Simulation summary

Calculations on the reaction Ta((CH3)3CN)(N(CH3)2)(NH2)* → Ta((CH3)3CN)(N(CH3)2)(NH)* + H* on N-terminated ε-TaN(10-11) with rev-vdW-DF2 yield a N-H bond length in the transition state (breaking bond) of 1.44 Å, a magnitude of the imaginary frequency at the transition state in the rigid-slab approximation of 1350 cm⁻¹, a transition-state net Bader charge of the adsorbate of -0.47 e and a zero-point vibrational energy correction to the forward reaction barrier of -0.17 eV.
With rev-vdW-DF2, we obtain for the reaction CH3CH(CH3)O* + N2H4* → CH3CH(CH3)OH* + NH2NH* on N/Ti-terminated TiN(100) a N-H bond length in the transition state (breaking bond) of 1.58 Å, an O–H distance in the transition state, forming bond of 1.09 Å, a magnitude of the imaginary frequency at the transition state in the rigid-slab approximation of 72 cm⁻¹, a transition-state net Bader charge of the adsorbate of -0.67 e and a zero-point vibrational energy correction to the forward reaction barrier of -0.07 eV.